formula; system; theory; interatomic distance d_P–O from the defect P, averaged over 4 adjacent O atoms [Å]; bond length r(O–O) in the defect center [Å]
alpha-quartz O2Si; P_Si-O_i, charge state +1, C1 symmetry; HSE06 at r2SCAN's lattice; 1.532; 1.430